Computed values

We ran PET-OMat-S (machine-learned potential) on the (100) surface of Fe5Co4Ge (space group C2/m) (5.7 Å film) and found that its surface energy σ is 2.75 J/m2.

We ran SCAN+rVV10 on the (010) surface of MgCdZnSe3 (space group Imm2) (8.3 Å film) (remark: doubtful: it includes the strain energy of another functional's geometry) and found that its surface energy σ is 0.51 J/m2.

We ran hybrid DFT (HSE06) on the monoclinic SrCF(010) surface (space group C2/m, No. 12) (thickness t = 8.1 Å) and found that its surface energy σ is 0.63 J/m2.

When the tetragonal CdZn<sub>2</sub>SSe<sub>2</sub>(100) surface (space group I-4m2, No. 119) (thickness t = 10.0 Å) is calculated with hybrid DFT (HSE06), the surface energy σ is 0.35 J/m2.

When the tetragonal Zr<sub>3</sub>RuFe<sub>2</sub>(101) surface (space group P4/mmm, No. 123) (thickness t = 12.0 Å) is calculated with PET-OMat-S (machine-learned potential), the surface energy σ is 2.25 J/m2.

We ran DFT (PBEsol) on the NaCl-type thulium monoarsenide(110) surface (thickness t = 6.1 Å) and found that its surface energy σ is 1.26 J/m2.

We ran DFT (r2SCAN) on the tetragonal CdHgS<sub>2</sub>(110) surface (space group I-42d, No. 122) (thickness t = 8.3 Å) and found that its surface energy σ is 0.33 J/m2.

When the tetragonal BaSrMg<sub>2</sub>Bi<sub>4</sub>(100) surface (space group I4mm, No. 107) (thickness t = 9.3 Å) is calculated with DFT (r2SCAN), the surface energy σ is 0.57 J/m2.

When the (100) surface of SrPdZnSn2 (space group P4/nmm) (9.1 Å film) is calculated with OFR2 (remark: doubtful: it includes the strain energy of another functional's geometry), the surface energy σ is 0.86 J/m2.

We ran vdW-DF3-opt2 on the orthorhombic BaYAgSe<sub>3</sub>(110) surface (space group Cmcm, No. 63) (thickness t = 12.1 Å) (remark: doubtful: it includes the strain energy of another functional's geometry) and found that its surface energy σ is 0.73 J/m2.

We ran DFT (LDA) on the (001) surface of Ca3MgIn (space group Cmcm) (5.4 Å film) (remark: doubtful: it includes the strain energy of another functional's geometry) and found that its surface energy σ is 0.67 J/m2.

We ran DFT (LDA) on the monoclinic Al<sub>6</sub>PAs<sub>5</sub>(010) surface (space group Cm, No. 8) (thickness t = 12.0 Å) (remark: doubtful: it includes the strain energy of another functional's geometry) and found that its surface energy σ is 0.91 J/m2.

We ran EAM (force field) on the (11-20) surface of NiCu2Al (space group R3m) (5.2 Å film) and found that its surface energy σ is 1.58 J/m2.

When the orthorhombic HfCrP(001) surface (space group Pnma, No. 62) (thickness t = 3.7 Å) is calculated with rMS-RPBEl (remark: doubtful: it includes the strain energy of another functional's geometry), the surface energy σ is 2.25 J/m2.

When the cubic TaCo<sub>2</sub>Al(110) surface (space group Fm-3m, No. 225) (thickness t = 4.2 Å) is calculated with DFT (LDA) (remark: doubtful: it includes the strain energy of another functional's geometry), the surface energy σ is 2.70 J/m2.

When the monoclinic CaLa<sub>2</sub>Ni<sub>4</sub>Ga<sub>2</sub>(110) surface (space group C2/m, No. 12) (thickness t = 7.6 Å) is calculated with DFT (r2SCAN), the surface energy σ is 1.25 J/m2.